compound & symmetry & system & method & remark & result \\
\hline
MgAs4 & P41212 & self-trapped electron & r²SCAN & no self-trapped carrier was found & self-trapping energy 0.00 eV \\
barium tetrafluorostannate & P4/nmm, No. 129 & self-trapped hole polaron & r²SCAN+rVV10 & - & self-trapping energy 1.21 eV; level position above the VBM 2.74 eV; lattice distortion energy 1.53 eV; hopping activation energy E$_a$ 0.19 eV \\
potassium μ-oxo-bis(pentachlororuthenate(IV)) & I4/mmm, No. 139 & self-trapped hole polaron & r²SCAN+rVV10 & - & self-trapping energy 0.16 eV; level position above the VBM 0.53 eV; lattice distortion energy 0.37 eV \\
LuAG garnet & - & small electron polaron & r²SCAN & - & self-trapping energy 0.24 eV; E$_c$ − E$_t$ 1.20 eV; lattice distortion energy 0.96 eV \\
SnCdAg$_2$S$_4$ & Pc, No. 7 & small electron polaron & r²SCAN+rVV10 & no self-trapped carrier was found & self-trapping energy 0.00 eV \\
Cd$_2$HgTe$_3$ & Cmc2$_1$, No. 36 & self-trapped hole polaron & r²SCAN+rVV10 & no self-trapped carrier was found & self-trapping energy 0.00 eV \\
Pb5Zr4TiO15 & Cm & self-trapped hole & r²SCAN & - & self-trapping energy 0.29 eV; level position above the VBM 1.28 eV; lattice distortion energy 0.99 eV; hopping activation energy E$_a$ 0.19 eV \\
MoTmO$_4$F & C2/m, No. 12 & small electron polaron & r²SCAN & - & self-trapping energy 0.98 eV; E$_c$ − E$_t$ 2.35 eV; lattice distortion energy 1.37 eV; hopping activation energy E$_a$ 0.55 eV \\
NaPrSe$_2$O$_8$ & P$\bar{1}$, No. 2 & self-trapped hole polaron & r²SCAN & - & self-trapping energy 0.90 eV; level position above the VBM 2.22 eV; lattice distortion energy 1.32 eV \\
magnesium selenate & Pnma, No. 62 & small electron polaron & r²SCAN & - & self-trapping energy 1.25 eV; E$_c$ − E$_t$ 3.31 eV; lattice distortion energy 2.06 eV; hopping activation energy E$_a$ 0.93 eV \\
CdCu$_2$GeSe$_2$S$_2$ & Fmm2, No. 42 & small electron polaron & r²SCAN & no self-trapped carrier was found & self-trapping energy 0.00 eV \\
SnCd$_2$SiAs$_4$ & I$\bar{4}$, No. 82 & self-trapped hole polaron & r²SCAN+rVV10 & no self-trapped carrier was found & self-trapping energy 0.00 eV \\